DFT results

Formula	Symmetry	System	Functional	Ionization potential [eV]
Na2S2O7 (sodium pyrosulfate)	No. 2	(001) face, terminated by O over 2 O, from the bulk band edges	r²SCAN	7.94
Cu2HgSiSe3S	Cm	(110) surface, ending in half a plane of Hg over Se, from the bulk band edges	r²SCAN	4.74
C8H6Br2Cl2CuN4(100) surface	No. 14	terminated by Br over Cl, from the bulk band edges	r2SCAN+rVV10	6.39
In4As3P(010) surface	No. 25	terminated by InAs over InP, from the bulk band edges	r2SCAN+rVV10	5.13
Hg2MgS3(110) surface	No. 36	terminated by MgHgS2 over MgHgS2, from the bulk band edges	HSE06	6.42
alpha-GeTe	R3m	(11-20) surface, ending in half a plane of GeTe over GeTe, from the bulk band edges	r2SCAN+rVV10	4.58
GaHg2AgS4(001) surface	No. 121	terminated by a half-occupied layer of Hg over 2 S, from the bulk band edges	r²SCAN	5.55
Al3GaAs4(110) surface	No. 215	terminated by GaAlAs2 over Al2As2, from the bulk band edges	HSE06	5.72